Calculated properties

ScF3(100) at its fivefold site, top Sc atom (originally bonded to 5 F) carrying 2 PEt3, 1.62 nm² cell
functional: r2SCAN+rVV10
remark: a state may be metastable; includes a rearrangement of the surface
Bader charge q of the scandium atom: 2.13 e
total ligand charge by Bader partitioning: 0.36 e
outward displacement of the Sc atom: 1.27 Å
shortest bond distance from the Sc atom to the surface: 2.04 Å
number of surface bonds retained by the Sc atom: 5